DFT results

RPBE on rescaled r²SCAN geometries run on RuAl (Pm-3m), free-standing 1.04 nm thick (100) film, 7 atomic layers, both faces Al-terminated, with 5.6 O atoms/nm² adsorbed in an ordered layer on the top face, 300 K, current along [011] (remark: not checked against measurements) finished: ballistic conductance per width = 9.36 G₀/nm, ballistic conductance per cross-sectional area = 0.686 ×10¹⁵ S/m², ratio to the bulk's ballistic conductance per area = 0.517, ratio to the bulk's conductivity (at the same constant relaxation time) = 0.474, ratio to the clean film's ballistic conductance (along the same crystal direction) = 0.952
DFT-r2SCAN run on Al3Sc (Pm-3m), free-standing (111) slab, 3.07 nm thick,, slab of 13 atomic layers, ordered H adlayer (3.5 atoms/nm²) on the top surface, 300 K, transport along [1-21] (remark: not checked against measurements) finished: ballistic conductance per width (Fermi level shifted by -0.2 eV) = 14.8 G₀/nm, ballistic conductance per width (Fermi level shifted by -0.1 eV) = 13.5 G₀/nm, ballistic conductance per width (Fermi level shifted by +0.1 eV) = 14.7 G₀/nm, ballistic conductance per width (Fermi level shifted by +0.2 eV) = 13.9 G₀/nm
RPBE on rescaled r²SCAN geometries run on MoP (P-6m2), free-standing (10-10) slab, 3.08 nm thick,, thickness: 22 atomic layers, surfaces: nonequivalent, top termination: P, temperature: 300 K, current direction: [1-210] (remark: not checked against measurements) finished: ballistic conductance per width (Fermi level shifted by -0.2 eV) = 23.5 G₀/nm, ballistic conductance per width (Fermi level shifted by -0.1 eV) = 21.8 G₀/nm, ballistic conductance per width (Fermi level shifted by +0.1 eV) = 21.5 G₀/nm, ballistic conductance per width (Fermi level shifted by +0.2 eV) = 21.6 G₀/nm
PBEsol on rescaled r²SCAN geometries run on TiSi2 (Fddd), free-standing (001) slab, 0.64 nm thick,, a shortest and c longest, 3 atomic planes, 5.1 ordered F adatoms per nm² on the top side, I ∥ [100] at 300 K (remark: not checked against measurements; functionals differ widely on its moments) finished: ballistic conductance per width (Fermi level shifted by -0.2 eV) = 2.91 G₀/nm, ballistic conductance per width (Fermi level shifted by -0.1 eV) = 3.14 G₀/nm, ballistic conductance per width (Fermi level shifted by +0.1 eV) = 4.11 G₀/nm, ballistic conductance per width (Fermi level shifted by +0.2 eV) = 5.06 G₀/nm
DFT-r2SCAN run on TiN (Fm-3m), free-standing (111) slab, 0.37 nm thick,, 3-atomic-layer slab, Ti termination on both surfaces, 300 K, current ∥ [10-1] (remark: not checked against measurements; magnetic here, unlike the bulk, perhaps spuriously) finished: ballistic conductance per width = 5.61 G₀/nm, ballistic conductance per cross-sectional area = 1.18 ×10¹⁵ S/m², ratio to the bulk's ballistic conductance per area = 0.943, ratio to the bulk's conductivity (at the same constant relaxation time) = 0.365, share of the ballistic conductance in the better-conducting spin channel = 50 %
RPBE on rescaled r²SCAN geometries run on NiSi (Pnma), free-standing (010) slab, 1.84 nm thick,, thickness 11 ML, temperature 300 K, current direction [001] (remark: not checked against measurements) finished: ballistic conductance per width = 10.1 G₀/nm, ballistic conductance per cross-sectional area = 0.421 ×10¹⁵ S/m², ratio to the bulk's ballistic conductance per area = 0.859, ratio to the bulk's conductivity (at the same constant relaxation time) = 0.535
PBEsol on rescaled r²SCAN geometries run on Ir (Fm-3m), free-standing 1.78 nm thick (111) film, 8 atomic layers, with 7.8 F atoms/nm² adsorbed in an ordered layer on the top face, 300 K, current along [10-1] (remark: not checked against measurements) finished: ballistic conductance per width (Fermi level shifted by -0.2 eV) = 34.5 G₀/nm, ballistic conductance per width (Fermi level shifted by -0.1 eV) = 33.6 G₀/nm, ballistic conductance per width (Fermi level shifted by +0.1 eV) = 32.5 G₀/nm, ballistic conductance per width (Fermi level shifted by +0.2 eV) = 33.1 G₀/nm
RPBE on rescaled r²SCAN geometries run on NiAl (Pm-3m), free-standing 1.21 nm thick (110) film, 6 atomic layers, with 8.6 H atoms/nm² adsorbed in an ordered layer on the top face, 300 K, current along [1-10] (remark: not checked against measurements) finished: ballistic conductance per width (Fermi level shifted by -0.2 eV) = 9.95 G₀/nm, ballistic conductance per width (Fermi level shifted by -0.1 eV) = 10.6 G₀/nm, ballistic conductance per width (Fermi level shifted by +0.1 eV) = 11.0 G₀/nm, ballistic conductance per width (Fermi level shifted by +0.2 eV) = 11.2 G₀/nm